Calculated properties

freestanding ZrO2 membrane with (001) faces and 6 cation layers, derived from the polar oIII polymorph (Pca2_1), polar axis along c, 1×2 supercell (53 Å²) with 2 OH⁻ adsorbed on the positive surface and 2 H⁺ on the negative surface, 1 Sr substituting for Zr and 1 oxygen vacancy, dopants in the outermost cation layer of the positive polar surface by r²SCAN on r²SCAN+rVV10 geometries (remark: the same calculation in r2SCAN+rVV10 missed its lab check) => segregation energy from the film's middle (negative if favorable) -1.284 eV per Sr